DFT results

Crystal & Symmetry & Method & Density of electronic states g(E) within roughly 0.4 eV on either side of the Fermi level [states/eV per atom] \\
\hline
Re$_{2}$S$_{3}$Te & Imm2 & r2SCAN+rVV10 & 0.476 \\